DFT results

crystal, functional, remark, log10 of the upper-bound first-order rate constant (s⁻¹) in the high-pressure limit at 200 °C, log10 of the upper-bound first-order rate constant (s⁻¹) in the high-pressure limit at 300 °C, log10 of the upper-bound first-order rate constant (s⁻¹) in the high-pressure limit at 400 °C
gas-phase reaction [FeBr2]2 → 2 FeBr2, a collision-limit estimate on ωB97M-V//PBE0-D3(BJ), not checked against measurements; spin-contaminated; a ground state's spin is unsure, 2.3, 5.1, 7.1
gas-phase reaction Zn(OAc)2 → Zn(OAc) + OAc, a collision-limit estimate on PBE0-D3(BJ), not checked against measurements, -25.5, -17.5, -12.0
gas-phase reaction ZnEt2 → ZnEt + Et, a collision-limit estimate on ωB97M-V//PBE0-D3(BJ), "not checked against measurements; may be wrong, to judge by measurements", -11.0, -5.7, -1.9
gas-phase reaction Mg(SH)2 → Mg(SH) + SH, a collision-limit estimate on CCSD(T)//PBE0-D3(BJ), not checked against measurements, -21.1, -14.4, -9.8
the gas-phase reaction SiF3(OH) → SiF2(OH) + F, a collision-limit estimate on PBE0-D3(BJ), not checked against measurements, -54.5, -41.9, -33.0
the gas-phase reaction ScCp2(iBu) → ScCp2 + iBu, a collision-limit estimate on ωB97M(2)//PBE0-D3(BJ), not checked against measurements, -7.6, -2.6, 1.0
gas-phase reaction SeMe(OiPr) → SeMe + OiPr, a collision-limit estimate on r2SCAN-D4//PBE0-D3(BJ), not checked against measurements, -4.7, -0.6, 2.3
gas-phase reaction MgCl → Mg + Cl, a collision-limit estimate on ωB97M(2)//PBE0-D3(BJ), not checked against measurements, -20.0, -14.1, -9.9